DFT results

| Compound | Space group | Functional | Direct-transition absorption onset at α = 1 × 10⁴ cm⁻¹ [eV] | Theoretical E_onset − E_g [eV] | Direct-transition absorption onset at α = 10 × 10⁴ cm⁻¹ [eV] | Direct absorption coefficient at 589 nm [per μm] | Limiting efficiency of a 0.5-micrometre-thick solar cell based on the direct absorption spectrum [%] |
|---|---|---|---|---|---|---|---|
| K3IBr2 | P-3m1 | r²SCAN shifted to the HSE06 gap with spin–orbit coupling | 4.88 | 0.34 | 6.03 | 0.00 | 0.0 |
| monoclinic AsOF | P21, no. 4 | r²SCAN+rVV10 shifted to the HSE06 gap | 5.68 | 0.24 | 6.02 | 0.00 | 0.0 |
| monoclinic K5H3F2 | C2/m, no. 12 | r²SCAN shifted to the HSE06 gap | 5.22 | 0.20 | 5.37 | 0.00 | 0.0 |
| orthorhombic Ba3B2N4 | P212121, no. 19 | r²SCAN shifted to the HSE06 gap | 3.85 | 0.28 | 4.09 | 0.00 | 0.2 |
| orthorhombic TlVO2(TeO3) | Pna21, no. 33 | r²SCAN shifted to the HSE06 gap | 3.59 | 0.05 | 3.67 | 0.00 | 0.9 |
| monoclinic CaPb2SnBr8 | P2/m, no. 10 | r²SCAN shifted to the HSE06 gap with spin–orbit coupling | 2.89 | 0.32 | 3.03 | 0.00 | 5.1 |
| V(NH3)3F3 | P21/c | r²SCAN+U+rVV10 shifted to the HSE06 gap | 3.98 | 0.43 | 7.40 | 0.00 | 0.1 |
| K2Y2NpS6 | C2/m | r²SCAN+rVV10 shifted to the HSE06 gap | 3.24 | 0.19 | 4.05 | 0.00 | 1.6 |
| K3LaSi2O7 | P63/mmc | r²SCAN shifted to the HSE06 gap | 6.40 | 1.35 | 7.16 | 0.00 | 0.0 |
| trigonal Sr4V2O9 | P-3c1, no. 165 | r²SCAN shifted to the HSE06 gap | 3.55 | 0.04 | 3.77 | 0.00 | 1.0 |
| trigonal YCrTeO6 | P-31c, no. 163 | r²SCAN+U shifted to the HSE06 gap | 4.81 | 0.29 | 4.98 | 0.00 | 0.0 |
| monoclinic LiTl(NO3)2 | C2/c, no. 15 | r²SCAN shifted to the HSE06 gap | 4.72 | 0.00 | 4.79 | 0.00 | 0.0 |
| Na3MnIn3O8 | R-3m | r²SCAN+U shifted to the HSE06 gap | 4.05 | 0.33 | 4.26 | 0.00 | 0.0 |
| rhombohedral Li2MgZnF6 | R3, no. 146 | r²SCAN shifted to the HSE06 gap | 8.91 | 0.54 | 9.55 | 0.00 | 0.0 |
| monoclinic Tl2BaNb2O7 | C2/m, no. 12 | r²SCAN+rVV10 shifted to the HSE06 gap | 4.06 | 1.45 | 4.40 | 0.00 | 0.1 |
| tetragonal Rb3CuF5 | P4/mbm, no. 127 | r²SCAN shifted to the HSE06 gap | 6.81 | 1.58 | 6.89 | 0.00 | 0.0 |